CH2C(C)O* + O* → CHC(C)O* + OH* on Mo(321); RPBE//rev-vdW-DF2; activation barrier from the separately adsorbed reactants: 1.46 eV
Ta3Ca2Li2O10 (I4/mmm, tetragonal), relaxed using the r2SCAN functional; r²SCAN + Boltzmann transport with a constant relaxation time (remark: this method missed its lab check on Hall coefficients for a constant mean free path; so anisotropic that a polycrystal's value can lie far from the mean; numerically unsure, as it hardly conducts in one direction); ordinary weak-field Hall coefficient at 295 K (negative if electron-like) (field along a): -1.82 ×10⁻¹⁰ m³/C; ordinary weak-field Hall coefficient at 295 K (negative if electron-like) (field along c): -14.0 ×10⁻¹⁰ m³/C; ordinary weak-field Hall coefficient at 295 K (negative if electron-like) (averaged over directions): -5.88 ×10⁻¹⁰ m³/C
a-Ga-Zn-O (cation ratio Ga:Zn = 1:5), Zn atom (bonded to 4 O at 1.93 to 2.11 Å) (the lower in coupling of 2 such), undefected host, quenched structure no. 1; r²SCAN (remark: such values missed their lab check; a learned potential made the glass); quadrupole coupling C_Q of ⁶⁷Zn: -21.4 MHz; field-gradient asymmetry η: 0.77
NO/Cu(111), surface cell area 0.9 nm²; r²SCAN+rVV10//rev-vdW-DF2 (remark: lies above a mixture of thinner and denser layers in rev-vdW-DF2); mean adsorption energy per adsorbate (negative if bound) (15.5 per nm²): -1.02 eV